TaZrSi (space group P4/nmm, #129) by PET-MAD-S 1.6 (machine-learned potential) (remark: without LO-TO splitting) => highest zone-center phonon 336 cm-1
AlCu2Sc3 (space group P4/mmm, #123) by PET-OMat-S (machine-learned potential) (remark: without LO-TO splitting) => highest zone-center phonon 277 cm-1
SnZrS4 (space group Imma, #74) by optB88-vdW (remark: without LO-TO splitting) => highest zone-center phonon 322 cm-1
In4PtSc5 (space group P4/mmm, #123) by PET-OMat-S (machine-learned potential) (remark: without LO-TO splitting) => highest zone-center phonon 247 cm-1